DFT results

Formula	Symmetry	Case	Functional	Remark	Result
Ga2AuMgBa(100) surface	Imm2, orthorhombic	11.1 Å thick	HSE06	doubtful: it includes the strain energy of another functional's geometry	surface energy 0.87 J/m2
Al2CrTi3C2	P3m1, trigonal	Sc-on-Ti substitution (site 3 of 3), 1 out of 12	r2SCAN	-	substitution energy 0.83 eV
Al3Ag2Sr	P6/mmm, hexagonal	-	WC	-	density of states within about 0.4 eV of the Fermi level 0.286 states/eV per atom
PtMgBa2O6	Fm-3m, cubic	neutral O monovacancy, 30 atoms per supercell, pure elements as reference	MACE-MPA-0 (machine-learned potential)	-	defect formation energy 1.78 eV